DFT results

FeGa<sub>2</sub>Se<sub>4</sub> [#121] / DFT (PBEsol) / calculated band gap 0.00 eV